Computed values

compound	symmetry	theory	N_6d(EF) of Pa in states/(eV·Pa atom)	N_5f(EF) of Pa in states/(eV·Pa atom)	N_3p(EF) of P in states/(eV·P atom)	N_5p(EF) of I in states/(eV·I atom)
trigonal Pa2PI2	P-3m1	r2SCAN+rVV10	0.33	1.05	0.011	0.017